DFT results

With TASK on r2SCAN+rVV10 geometries, we obtain for substitutionally doped 2H-MoSe2 (P63/mmc, Cl on Se, site fraction 6.25%, N_Cl = 2.0×10²¹ cm⁻³) (non-SOC calculation, bulk layered phase, ordered array of charge-neutral dopants, undoped lattice constants from r2SCAN+rVV10) (remark: not checked against measurements; its carriers are neither clearly free nor bound) an energy of the conduction valley at 0.25 of the way from K to H relative to the band edge (undoped host) of 0.032 eV, a depth of the valence valley at K below the valence band edge (undoped host) of 0.330 eV and a change on doping in the depth of the valence valley at K below the valence band edge of -0.032 eV.

Calculations on substitutionally doped 2H-WS2 (P63/mmc, V on W, site fraction 12.5%, N_V = 2.3×10²¹ cm⁻³) (non-SOC calculation, bulk layered phase, ordered array of charge-neutral dopants, undoped lattice constants from r2SCAN+rVV10) with HSE06 on r2SCAN+rVV10 geometries (remark: not checked against measurements) yield an energy of the conduction valley at 0.25 of the way from K to H relative to the band edge (undoped host) of 0.125 eV.

With LAK on r2SCAN+rVV10 geometries, we obtain for phosphorus-doped 2H-WSe2 (P63/mmc) at a doping level of 5.0×10²⁰ atoms/cm³ (1.56% Se-site substitution) (non-SOC calculation, bulk layered phase, ordered array of charge-neutral dopants, undoped lattice constants from r2SCAN+rVV10) (remark: not checked against measurements) an energy of the conduction valley at 0.25 of the way from K to H relative to the band edge (undoped host) of 0.263 eV, a change on doping in the energy of the conduction valley at 0.25 of the way from K to H relative to the band edge of -0.015 eV, a depth of the valence valley at K below the valence band edge (undoped host) of 0.223 eV and a change on doping in the depth of the valence valley at K below the valence band edge of 0.030 eV.

With LAK on r2SCAN+rVV10 geometries, we obtain for substitutionally doped 2H-WS2 (P63/mmc, Nb on W, site fraction 12.5%, N_Nb = 2.3×10²¹ cm⁻³) (non-SOC calculation, bulk layered phase, ordered array of charge-neutral dopants, undoped lattice constants from r2SCAN+rVV10) (remark: not checked against measurements) an energy of the conduction valley at 0.25 of the way from K to H relative to the band edge (undoped host) of 0.162 eV.

With r2SCAN on r2SCAN+rVV10 geometries, we obtain for substitutionally doped 2H-WS2 (P63/mmc, Ta on W, site fraction 12.5%, N_Ta = 2.3×10²¹ cm⁻³) (non-SOC calculation, bulk layered phase, ordered array of charge-neutral dopants, undoped lattice constants from r2SCAN+rVV10) (remark: not checked against measurements) an energy of the conduction valley at 0.25 of the way from K to H relative to the band edge (undoped host) of 0.168 eV.

Calculations on 2H-MoSe2 (P63/mmc) with Nb on 4.17% of the Mo sites (6.7×10²⁰ cm⁻³) (bulk layered crystal, periodic array of neutral dopants, at the undoped r2SCAN+rVV10 lattice, no spin-orbit coupling) with HSE06 on r2SCAN+rVV10 geometries (remark: not checked against measurements) yield an energy of the conduction valley at 0.25 of the way from K to H relative to the band edge (undoped host) of 0.170 eV, a change on doping in the energy of the conduction valley at 0.25 of the way from K to H relative to the band edge of 0.011 eV, a depth of the valence valley at K below the valence band edge (undoped host) of 0.272 eV and a change on doping in the depth of the valence valley at K below the valence band edge of -0.025 eV.

Calculations on vanadium-doped 2H-WSe2 (P63/mmc) at a doping level of 5.0×10²⁰ atoms/cm³ (3.12% W-site substitution) (non-SOC calculation, bulk layered phase, ordered array of charge-neutral dopants, undoped lattice constants from r2SCAN+rVV10) with TASK on r2SCAN+rVV10 geometries (remark: not checked against measurements) yield an energy of the conduction valley at 0.25 of the way from K to H relative to the band edge (undoped host) of 0.096 eV, a change on doping in the energy of the conduction valley at 0.25 of the way from K to H relative to the band edge of -0.020 eV, a depth of the valence valley at K below the valence band edge (undoped host) of 0.222 eV and a change on doping in the depth of the valence valley at K below the valence band edge of -0.040 eV.

Calculations on tantalum-doped 2H-WSe2 (P63/mmc) at a doping level of 3.2×10²⁰ atoms/cm³ (2% W-site substitution) (non-SOC calculation, bulk layered phase, ordered array of charge-neutral dopants, undoped lattice constants from r2SCAN+rVV10) with TASK on r2SCAN+rVV10 geometries (remark: not checked against measurements) yield an energy of the conduction valley at 0.25 of the way from K to H relative to the band edge (undoped host) of 0.186 eV, a change on doping in the energy of the conduction valley at 0.25 of the way from K to H relative to the band edge of 0.000 eV, a depth of the valence valley at K below the valence band edge (undoped host) of 0.222 eV and a change on doping in the depth of the valence valley at K below the valence band edge of -0.025 eV.

With LAK on r2SCAN+rVV10 geometries, we obtain for bromine-doped 2H-WS2 (P63/mmc) at a doping level of 7.7×10²⁰ atoms/cm³ (2.08% S-site substitution) (non-SOC calculation, bulk layered phase, ordered array of charge-neutral dopants, undoped lattice constants from r2SCAN+rVV10) (remark: not checked against measurements; its carriers are neither clearly free nor bound) an energy of the conduction valley at 0.25 of the way from K to H relative to the band edge (undoped host) of 0.163 eV and a change on doping in the energy of the conduction valley at 0.25 of the way from K to H relative to the band edge of 0.102 eV.

Calculations on substitutionally doped 2H-WSe2 (P63/mmc, Nb on W, site fraction 12.5%, N_Nb = 2.0×10²¹ cm⁻³) (non-SOC calculation, bulk layered phase, ordered array of charge-neutral dopants, undoped lattice constants from r2SCAN+rVV10) with HSE06 on r2SCAN+rVV10 geometries (remark: not checked against measurements) yield an energy of the conduction valley at 0.25 of the way from K to H relative to the band edge (undoped host) of 0.259 eV, a change on doping in the energy of the conduction valley at 0.25 of the way from K to H relative to the band edge of 0.052 eV, a depth of the valence valley at K below the valence band edge (undoped host) of 0.192 eV and a change on doping in the depth of the valence valley at K below the valence band edge of 0.084 eV.

Calculations on phosphorus-doped 2H-WS2 (P63/mmc) at a doping level of 7.7×10²⁰ atoms/cm³ (2.08% S-site substitution) (non-SOC calculation, bulk layered phase, ordered array of charge-neutral dopants, undoped lattice constants from r2SCAN+rVV10) with HSE06 on r2SCAN+rVV10 geometries (remark: not checked against measurements) yield an energy of the conduction valley at 0.25 of the way from K to H relative to the band edge (undoped host) of 0.122 eV and a change on doping in the energy of the conduction valley at 0.25 of the way from K to H relative to the band edge of -0.001 eV.

With LAK on r2SCAN+rVV10 geometries, we obtain for vanadium-doped 2H-WSe2 (P63/mmc) at a doping level of 3.2×10²⁰ atoms/cm³ (2% W-site substitution) (non-SOC calculation, bulk layered phase, ordered array of charge-neutral dopants, undoped lattice constants from r2SCAN+rVV10) (remark: not checked against measurements) an energy of the conduction valley at 0.25 of the way from K to H relative to the band edge (undoped host) of 0.260 eV, a change on doping in the energy of the conduction valley at 0.25 of the way from K to H relative to the band edge of -0.008 eV, a depth of the valence valley at K below the valence band edge (undoped host) of 0.223 eV and a change on doping in the depth of the valence valley at K below the valence band edge of -0.019 eV.

Calculations on 2H-WS2 (P63/mmc) with As on 1% of the S sites (3.7×10²⁰ cm⁻³) (bulk layered crystal, periodic array of neutral dopants, at the undoped r2SCAN+rVV10 lattice, no spin-orbit coupling) with LAK on r2SCAN+rVV10 geometries (remark: not checked against measurements) yield an energy of the conduction valley at 0.25 of the way from K to H relative to the band edge (undoped host) of 0.163 eV and a change on doping in the energy of the conduction valley at 0.25 of the way from K to H relative to the band edge of 0.006 eV.

With r2SCAN on r2SCAN+rVV10 geometries, we obtain for substitutionally doped 2H-WSe2 (P63/mmc, P on Se, site fraction 6.25%, N_P = 2.0×10²¹ cm⁻³) (non-SOC calculation, bulk layered phase, ordered array of charge-neutral dopants, undoped lattice constants from r2SCAN+rVV10) (remark: not checked against measurements) an energy of the conduction valley at 0.25 of the way from K to H relative to the band edge (undoped host) of 0.255 eV, a change on doping in the energy of the conduction valley at 0.25 of the way from K to H relative to the band edge of -0.066 eV, a depth of the valence valley at K below the valence band edge (undoped host) of 0.225 eV and a change on doping in the depth of the valence valley at K below the valence band edge of 0.269 eV.

Calculations on substitutionally doped 2H-WS2 (P63/mmc, As on S, site fraction 6.25%, N_As = 2.3×10²¹ cm⁻³) (non-SOC calculation, bulk layered phase, ordered array of charge-neutral dopants, undoped lattice constants from r2SCAN+rVV10) with HSE06 on r2SCAN+rVV10 geometries (remark: not checked against measurements) yield an energy of the conduction valley at 0.25 of the way from K to H relative to the band edge (undoped host) of 0.125 eV and a change on doping in the energy of the conduction valley at 0.25 of the way from K to H relative to the band edge of 0.060 eV.

Calculations on 2H-MoSe2 (P63/mmc) with V on 3.12% of the Mo sites (5.0×10²⁰ cm⁻³) (bulk layered crystal, periodic array of neutral dopants, at the undoped r2SCAN+rVV10 lattice, no spin-orbit coupling) with LAK on r2SCAN+rVV10 geometries (remark: not checked against measurements) yield an energy of the conduction valley at 0.25 of the way from K to H relative to the band edge (undoped host) of 0.172 eV, a change on doping in the energy of the conduction valley at 0.25 of the way from K to H relative to the band edge of -0.015 eV, a depth of the valence valley at K below the valence band edge (undoped host) of 0.315 eV and a change on doping in the depth of the valence valley at K below the valence band edge of -0.053 eV.